Compound & Space group & Functional & Result & experimental value \\
\hline
RbSe6Th2 & Immm, no. 71 & r²SCAN+rVV10 & width of the hyperbolic range of photon energy 1.53 eV; chroma C* 10; lightness L* 61; redness a* 4; yellowness b* 10; least plasma energy over polarisations 0.12 eV & - \\
NbNi5Ga4 & P-3m1 & r2SCAN & density 8.83 g/cm³; energy above competing phases 27 meV/atom; cohesive energy 4.48 eV/atom; states at Fermi level 0.53 per eV per atom & - \\
HfRe2Ta & Fm-3m, no. 225 & r2SCAN & volume 16.7 Å³ per atom & - \\
tetragonal scheelite BiVO4 & I41/a & r²SCAN+rVV10 & energy of formation -2.17 eV per atom & - \\
NbSF3 & Imm2 & the Bethe-Salpeter equation (on r²SCAN's bands) & binding energy of the lowest singlet exciton by the Bethe-Salpeter equation 2.443 eV; height of the first bright exciton above the lowest singlet 1341 meV; separation of the lowest singlet from the first that isn't dark 385 meV; height of the lowest singlet exciton above the lowest triplet 631.7 meV & - \\
IIrLa2Os & P-6m2, no. 187 & r²SCAN+rVV10 & net moment 0.00 μB per atom & - \\
LuGeF7 & P63/m & r2SCAN & electronic permittivity 2.19; lowest optical vibration at Γ 55 cm⁻¹; highest vibration at Γ, with the longitudinal shift 706 cm⁻¹ & - \\
CaAl2P2 & P63/mmc & r2SCAN & electronic permittivity by r2SCAN 9.15 & - \\
Ni3BeH & P4/mmm & r2SCAN & volume 8.1 Å³ per atom & - \\
antiperovskite AsMg3N & - & r²SCAN, of the electrons alone, at long wavelengths & refractive index 2.937; birefringence 0.000 & - \\
RbCuO & I4/mmm & DD-r²SCANH with spin-orbit coupling & excess of the least direct gap over the band gap by DD-r2SCANH 0.00 eV & - \\
La & Fm-3m, no. 225 & a learned potential, Reuss's bound at 300 K, on a structure that the potential relaxed and DFT didn't & Reuss bulk modulus at 300 K by a learned potential 28.7 GPa & La (P63/mmc): bulk modulus 28.4 GPa (polycrystal, 300 K) \\